DFT results

Ba6As2PCl3 [C2/m, monoclinic] / r²SCAN+rVV10 shifted to the HSE06 gap / refractive index na at 589 nm 2.69 / index of refraction for b-polarized light (589 nm) 2.69 / index of refraction at 589 nm for light polarized perpendicular to the ab-plane 2.71
BaPo(BO3)2 [R-3] / r²SCAN shifted to the HSE06 gap + spin-orbit coupling / no(589 nm) 2.06 / refractive index along the c axis at 589 nm 1.93
BaZnVF7 [P21/c, monoclinic] / r²SCAN+U shifted to the HSE06 gap / index of refraction for b-polarized light (589 nm) 1.55 / refractive index at 589 nm in a direction 21° from the a axis 1.56 / n (λ = 589 nm, E at 24° to c) 1.57
PrErS3 [P21/m] / r²SCAN shifted to the HSE06 gap / n (λ = 589 nm, E at 24° to c) 2.76 / index of refraction for b-polarized light (589 nm) 2.78 / refractive index at 589 nm in a direction 13° from the a axis 2.79
SrGa2Te4 [I4/m, tetragonal] / r²SCAN+rVV10 shifted to the HSE06 gap / no(589 nm) 3.26 / refractive index along the c axis at 589 nm 3.67
Rb4US5 [I4/m, tetragonal] / r²SCAN+rVV10 shifted to the HSE06 gap / no(589 nm) 2.20 / refractive index along the c axis at 589 nm 2.53
K3RhCl6 [P21/c, monoclinic] / r²SCAN+rVV10 shifted to the HSE06 gap / n (λ = 589 nm, E at 29° to c) 1.84 / index of refraction for b-polarized light (589 nm) 1.84 / refractive index at 589 nm in a direction 11° from the a axis 1.86
Ba2Ce3Se8 [C2/m, monoclinic] / r²SCAN+rVV10 shifted to the HSE06 gap / refractive index at 589 nm in a direction 37° from the a axis 3.04 / n (λ = 589 nm, E at 17° to c) 3.43 / index of refraction for b-polarized light (589 nm) 3.58
LaAg(CO3)2 [C2/c, monoclinic] / r²SCAN shifted to the HSE06 gap / index of refraction for b-polarized light (589 nm) 1.69 / refractive index along the c axis at 589 nm 1.77 / refractive index at 589 nm normal to the bc plane 1.82
C20H26N4O6 [P-1] / r²SCAN+rVV10 shifted to the HSE06 gap / refractive index at 589 nm in a direction 51° from the a axis 1.58 / refractive index n at 17° from [010] (λ = 589 nm) 1.75 / n (λ = 589 nm, E at 32° to c) 1.81
BaPbGeO4 [P212121, orthorhombic] / r²SCAN shifted to the HSE06 gap / refractive index na at 589 nm 2.00 / index of refraction for b-polarized light (589 nm) 1.99 / refractive index along the c axis at 589 nm 2.01
C11H14N4 [P-1, triclinic] / r²SCAN+rVV10 shifted to the HSE06 gap / refractive index n at 57° from [010] (λ = 589 nm) 1.67 / n (λ = 589 nm, E at 23° to c) 1.81 / refractive index at 589 nm in a direction 30° from the a axis 1.91
Fr2AgF4 [Cmce, orthorhombic] / r²SCAN shifted to the HSE06 gap / refractive index na at 589 nm 1.72 / index of refraction for b-polarized light (589 nm) 1.90 / refractive index along the c axis at 589 nm 1.90
Bi2PoO4Se [P4/mmm, tetragonal] / r²SCAN shifted to the HSE06 gap / no(589 nm) 3.88 / refractive index along the c axis at 589 nm 3.28
ordered W0.5Mo0.5SeS [P-6m2, hexagonal] / r²SCAN+rVV10 shifted to the HSE06 gap / no(589 nm) 5.05 / refractive index along the c axis at 589 nm 3.22
RbSrPO4 [P21/m, monoclinic] / r²SCAN shifted to the HSE06 gap / index of refraction for b-polarized light (589 nm) 1.58 / n (λ = 589 nm, E at 28° to c) 1.58 / refractive index at 589 nm in a direction 12° from the a axis 1.60
GaTeS3 [P21/c, monoclinic] / r²SCAN+rVV10 shifted to the HSE06 gap / refractive index at 589 nm in a direction 51° from the a axis 1.49 / n (λ = 589 nm, E at 26° to c) 3.03 / index of refraction for b-polarized light (589 nm) 3.02
La5CuTi2O7S5 [Pnma, orthorhombic] / r²SCAN shifted to the HSE06 gap / refractive index na at 589 nm 2.49 / index of refraction for b-polarized light (589 nm) 2.57 / refractive index along the c axis at 589 nm 2.66
Li4SmY3Te8 [R-3m, rhombohedral] / r²SCAN+rVV10 shifted to the HSE06 gap / no(589 nm) 3.24 / refractive index along the c axis at 589 nm 3.00
C3H3NO2S2 [P21/c, monoclinic] / r²SCAN+rVV10 shifted to the HSE06 gap / refractive index at 589 nm in a direction 8° from the a axis 1.75 / index of refraction for b-polarized light (589 nm) 2.08 / refractive index (589 nm, nearly ⊥ ab plane) 2.73
Sr2PdSnO6 [P21/c, monoclinic] / r²SCAN shifted to the HSE06 gap / index of refraction for b-polarized light (589 nm) 2.80 / refractive index at 589 nm in a direction 54° from the a axis 2.81 / n (λ = 589 nm, E at 19° to c) 2.84
Ba5Bi2OTe [P4/mmm] / r²SCAN+rVV10 shifted to the HSE06 gap / no(589 nm) 3.23 / refractive index along the c axis at 589 nm 3.52
RbSbTe2 [R-3m] / r²SCAN+rVV10 shifted to the HSE06 gap / no(589 nm) 5.31 / refractive index along the c axis at 589 nm 3.66
SrYb(OH)2Cl2 [P3m1, trigonal] / r²SCAN shifted to the HSE06 gap / no(589 nm) 1.81 / refractive index along the c axis at 589 nm 1.80